Compound & Space group & Functional & Remark & Formation energy per atom [eV atom⁻¹] \\
\hline
monoclinic Ga$_2$Al$_6$N$_4$Sb$_3$As & Cm & SevenNet-0 (machine-learned potential) & doubtful: it relaxed to a cell whose proportions differ from the given one's by over 8% & -0.38 \\